## Cu6TaVS8 (P-4m2, tetragonal), nickel substituting for copper
the study of a defect (r2SCAN, along one configuration coordinate) results
room-temperature width of the acceptor's emission band: 0.14 eV

## Ag2GeS3 (Cmc21), Ga on Ge's site
the study of a defect (r2SCAN, along one configuration coordinate) results
room-temperature width of the acceptor's emission band: 0.15 eV